Calculated properties

Within PBEsol, BaMg2SbBi (P3m1, No. 156) is found to have a bulk modulus of 38 GPa.
Within MACE-MPA-0 (machine-learned potential), Cd2BeSSe2 (P3m1) is found to have a bulk modulus of 51 GPa.
Within PET-OMat-S (machine-learned potential), TiRuCoP2 (I-4m2, No. 119) is found to have a bulk modulus of 190 GPa.
Ta2PtCu3 (R-3m, No. 166) was studied in PBEsol, where its bulk modulus equals 226 GPa.